PBEsol on rescaled r²SCAN geometries predicts that an isolated 2.08 nm thick (0001) slab of Pt2Al3 in P-3m1 (20 atomic planes, Al termination top and bottom, bulk-truncated d_12(Al–Pt) = 0.97 Å, 300 K, I ∥ [1-100]) (remark: not checked against measurements) has a G_ball/W of 12.4 G₀/nm, a conductance per unit cross-section in the ballistic limit of 0.465 ×10¹⁵ S/m², a ballistic G/A as a fraction of the bulk value of 0.957 and a conductivity relative to bulk at the same constant relaxation time of 0.930.
HSE06 on r²SCAN geometries predicts that an In atom (bonded to 5 O; 3.78 Å from the defect) at an O vacancy holding two H (charge 0; as two H on metals; the missing O was bonded to 1 Ga and 2 Zn; nearest metals Ga at 1.9 Å, Zn at 1.9 Å, Zn at 2.1 Å, Zn at 3.1 Å and Ga at 3.3 Å) in a-InGaZnO (In:Ga:Zn = 1:1:2) (remark: such values missed their lab check, which had only other elements; a learned potential made the glass) has a quadrupole coupling constant C_Q of ¹¹⁵In of 200 MHz.